Lu₄Hf₃O₁₂ (P-1), Nb atom occupying a Hf lattice site (Nb_{Hf}), Wyck. 1a, frac. coords. 0 0 0 by r²SCAN with HSE06 band edges (remark: further charges may be stable) → number of unpaired electrons in the +1 charge state 0.00, number of unpaired electrons in the 0 charge state 1, number of unpaired electrons in the -1 charge state 2
cubic dysprosia, Si atom occupying an O lattice site (Si_{O}) by HSE06 hybrid DFT → E_ZPL (hole capture, initial charge +3) 3.30 eV, reorganization energy for hole capture by the q = +3 defect 0.94 eV, mean phonon energy ħω for hole capture at q = +3 51 meV, HR factor S, lower limit (h⁺ capture, charge state +3) 18.3, classical hole capture barrier (q = +3) 1.49 eV, emission peak energy for radiative hole capture in charge state +3 2.36 eV
antifluorite Na2Se (Fm-3m), F on Se's site, in the growth that favours it most by r²SCAN+rVV10 with HSE06 band edges → formation energy for E_F in the middle of the band gap 0.35 eV
Ta₂GaC MAX phase, dilute O atom occupying a C lattice site (O_{C}) by r2SCAN meta-GGA (remark: with a chemical potential of -1.09 eV for the replaced atom) → E_sol relative to the pure solute element -1.40 eV
KCdZn₂(BO₃)₂F(0001) surface (P-31c), top layer KF, then Zn, from the bulk band edges by r2SCAN meta-GGA → CBM depth below vacuum 1.62 eV
wurtzite aluminum nitride, Zn atom occupying an Al lattice site paired with an O atom occupying a N lattice site (Zn_{Al}–O_{N}) by HSE06 hybrid DFT → E_bind (energy released on pairing) for O_{N}• + Zn_{Al}× ⇌ (O_{N}-Zn_{Al})• 0.39 eV, E_bind (energy released on pairing) for O_{N}• + Zn_{Al}′ ⇌ (O_{N}-Zn_{Al})× 1.09 eV
Ag₄P₂S₇ (C2/c), Ag self-interstitial (Agᵢ) by HSE06 hybrid DFT → (+1/−1) defect level above the top of the valence band 1.81 eV, (+1/−1) defect level below the bottom of the conduction band 1.09 eV
Hf₂CuGe (P2₁/m), neutral Hf vacancy (V_{Hf}), 2e site (0.2, 0.25, 0.43), under Hf-rich conditions by r2SCAN meta-GGA (remark: ends as Cu on Hf's site beside a vacancy of Cu) → formation enthalpy 3.38 eV
zircon-type ZrSiO₄, Mn hopping between interstitial positions, charge state 0, unpaired electrons: 3 by r2SCAN meta-GGA → migration energy barrier along the [0 0 1] direction 0.09 eV, activation barrier for 3D migration (upper bound) 2.97 eV
ZrS3 (Cmcm), P on S's site, site 8g at 0.2 0.91 0.25 by r²SCAN+rVV10 with HSE06 band edges → E_ZPL (hole capture, initial charge -1) 1.18 eV, reorganization energy for hole capture by the q = -1 defect 0.23 eV, mean phonon energy ħω for hole capture at q = -1 33 meV, HR factor S, lower limit (h⁺ capture, charge state -1) 7.0, classical hole capture barrier (q = -1) 0.99 eV, emission peak energy for radiative hole capture in charge state -1 0.95 eV
Ca2CuFeO3Se (P4/nmm), (001) surface, ending in half a plane of Cu over Se, from the bulk band edges by HSE06 hybrid DFT → CBM depth below vacuum 3.44 eV
ordered Cd₀.₅Zn₀.₅O (Pna2₁), F atom occupying an O lattice site (F_{O}), Wyck. 4a, frac. coords. 0.06 0.61 0.36 by HSE06 hybrid DFT → (+1/0) defect level above the top of the valence band 1.58 eV, (+1/0) defect level below the bottom of the conduction band 0.02 eV